First-principles data

| Formula | Space group | Functional | Remark | Shortest distance from Ta to its first shell of neighbours [Å] | Longest distance from Ta to its first shell of neighbours [Å] |
|---|---|---|---|---|---|
| 1T'-TaTe2 | C2/m | r2SCAN+D3(BJ) | - | 2.664 | 2.909 |
| TaNbO5 | P2_1/m, monoclinic | PBEsol | - | 1.929 | 2.150 |
| InTaN2O | C2/m, monoclinic | PBEsol | - | 2.020 | 2.094 |
| Ta3Nb2C5 | Cm, monoclinic | PBEsol | - | 2.246 | 2.262 |
| TaNbP2 | Pc, monoclinic | PBEsol | - | 2.516 | 2.521 |
| TaNb7C4N4 | C2, monoclinic | r2SCAN | - | 2.216 | 2.236 |
| TaNb3P4 | Pm, monoclinic | PBE | - | 2.398 | 2.648 |
| Ta5NbC2N4 | Cm, monoclinic | r2SCAN | - | 2.047 | 2.200 |
| M'-DyTaO4 | - | PBEsol | not the ground state | 1.879 | 2.184 |
| TaMo7 | C2/m | r2SCAN | - | 2.744 | 2.764 |
| TaNbN2 | C2/m, monoclinic | r2SCAN | - | 2.067 | 2.252 |
| Y2TaNbO8 | C2, monoclinic | r2SCAN | - | 1.870 | 1.938 |
| Ta3W2C5 | C2/m, monoclinic | PBEsol | - | 2.186 | 2.228 |
| M'-YTaO4 | P2/c, monoclinic | PBEsol | - | 1.876 | 2.194 |
| Ta3NbN4O4 | Cm, monoclinic | r2SCAN | - | 1.910 | 2.356 |
| Sc2TaNbRu4Si4 | Pm, monoclinic | PBE | - | 2.745 | 3.535 |
| Ta3WC4 | C2/c, monoclinic | LDA | - | 2.179 | 2.232 |